Q: What does r2SCAN give for a free-standing (110) nanofilm (thickness 1.13 nm) of cubic Al (aluminum) in Fm-3m, #225 (8 atomic layers)?
A: The relaxed d_1,2 (top layer = 1) is 1.323 angstrom, the relaxed d_2,3 (top layer = 1) is 1.459 angstrom and the relaxed d_3,4 (top layer = 1) is 1.402 angstrom.

Q: What does r2SCAN give for the F-for-O substitution in amorphous In-Zn oxide with 1 In to every 3 Zn (at an O site originally bonded to Zn at 1.93 Å, Zn at 2.02 Å, Zn at 2.03 Å, In at 2.11 Å) (remark: a learned potential made the glass; not checked against measurements; one site in one model)?
A: The reaction energy ΔE for V_O (charge 0) + ½F2 → filled site (charge +1) with EF at the conduction band minimum (negative if favourable) is -4.42 eV and the reaction energy ΔE for V_O (charge +2) + ½F2 → filled site (charge +1) with EF at the conduction band minimum (negative if favourable) is -4.17 eV.

Q: What does r²SCAN-D4//ωB97X-D3(BJ) give for gaseous MoCl2(OMe) (name: dichloro(methoxo)molybdenum) (remark: not checked against measurements)?
A: The vertical ionization energy is 8.41 eV, the adiabatic IP is 7.81 eV, the EA_v is 0.91 eV, the EA_ad is 1.57 eV and the anion vertical electron detachment energy (VEDE) is 2.52 eV.

Task: estimate the r²SCAN+rVV10 result for the reaction SiH2CH3* → SiH* + CH4(g) (elimination from an adsorbed fragment; the group's CH3 leaves with one of its own H atoms) at the two atoms of one dimer (Ge-SiH2CH3 and Ge-H) on otherwise hydrogen-covered germanium (001)-(2×1) surface (2.56 nm² cell).
Answer: zero-point contribution to the forward activation energy, from the start of the path -0.07 eV and zero-point energy correction to the reaction energy to the separated products -0.02 eV

Task: estimate the r²SCAN+rVV10 result for HfO2 (polar orthorhombic, Pca2_1) co-doped with Gd on 12.5% and Ti on 6.25% of cation sites, with charge-compensating vacancies on 3.12% of the O sublattice (stress-free, one quasi-random Hf26Gd4Ti2O62 cell) (remark: the polar phase is strongly distorted).
Answer: mean static dielectric constant at fixed strain 23.2, εaa(0) at fixed strain, a being the long axis 20.1, static relative permittivity εr along the b axis at constant strain 24.1 and ε33^S (static, polar axis c) 25.3

Q: What does r2SCAN give for the IDB*-type inversion domain boundary on the (10-10) plane of hexagonal AlN (aluminum nitride) in P63mc, #186 (with 10×10²⁰ free holes per cm³) (remark: not checked against measurements)?
A: The fault energy per unit area is 234 mJ/m².

Task: estimate the r²SCAN-D4//ωB97X-D3(BJ) result for the gas-phase protolysis BCl3 + HCOOH → BCl2OCHO + HCl.
Answer: molar reaction enthalpy ΔrH at T = 298 K -11.4 kJ/mol

Task: estimate the PBE0-D3(BJ)//ωB97X-D3(BJ) result for the dissociative attachment of a free electron to HfI3 (gas phase, products HfI2⁻ and I) (remark: not checked against measurements; includes a large, rough spin-orbit shift).
Answer: thermochemical reaction threshold ΔE(0 K) 2.35 eV

Task: estimate the HSE06 on r²SCAN geometries result for an O atom (of a hydroxyl; neighbours Zn at 1.91 Å (which has 4 O), Zn at 2.03 Å (4 O); H at 1.005 Å; 1.0 Å from the defect) at interstitial H (charge -1; as a hydroxyl; nearest metals Zn at 2.4 Å, Zn at 2.4 Å, Ga at 2.6 Å, In at 2.9 Å and In at 3.5 Å) in underdense amorphous InGaZnO4 of density 5.24 g/cm³ (remark: such values missed their lab check; a learned potential made the glass; it may ionize in a larger cell; metals trap two of the electrons, and in HSE06 such forms are almost never as stable as charge +1).
Answer: oxygen-17 quadrupolar coupling C_Q 4.82 MHz and η (EFG) 0.64

Q: What does r2SCAN give for nitrogen at the oxygen position paired with an interstitial hydrogen atom in monoclinic zirconia in P21/c, #14 (charge 0, on the O site with 3 Zr at 2.05 to 2.16 Å)?
A: The atoms-in-molecules (AIM) charge of one zirconium atom 2.2 Å from the defect's center is 2.62 e, the atoms-in-molecules (AIM) charge of one zirconium atom 2.3 Å from the defect's center is 2.63 e, the atoms-in-molecules (AIM) charge of one zirconium atom 2.4 Å from the defect's center is 2.62 e, the atoms-in-molecules (AIM) charge of one oxygen atom 2.4 Å from the defect's center is -1.31 e, the mean Bader charge on 2 O atoms at 2.6 Å from the defect centre is -1.36 e and the mean Bader charge on 2 O atoms at 2.7 Å from the defect centre is -1.30 e.

Task: estimate the r²SCAN + Boltzmann transport with a constant relaxation time result for orthorhombic YNiAl4 intermetallic in Cmcm, #63 (r2SCAN structure, axes a < c < b) (remark: this method missed its lab check on Hall coefficients for a constant mean free path; so anisotropic that a polycrystal's value can lie far from the mean).
Answer: ordinary Hall coefficient R0 at 295 K in a weak field parallel to a (negative for electron-like carriers) 2.98 ×10⁻¹⁰ m³/C, ordinary Hall coefficient R0 at 295 K in a weak field parallel to b (negative for electron-like carriers) 0.504 ×10⁻¹⁰ m³/C, low-field ordinary RH (295 K, H ∥ c) 1.10 ×10⁻¹⁰ m³/C and 295 K ordinary Hall coeff. (low field, avg. over directions, − for electrons, + for holes) 1.53 ×10⁻¹⁰ m³/C

Q: What does rev-vdW-DF2 give for an ordered monolayer of the thiol C8H18S (R-SH → RS* + ½ H2, R = octyl) on pristine (111) facet of Pt (3.75 molecules per nm², 1 per cell) (remark: this kind of calculation missed its lab check; such changes were mostly too negative)?
A: The overlayer-induced change in work function ΔW is -2.10 eV.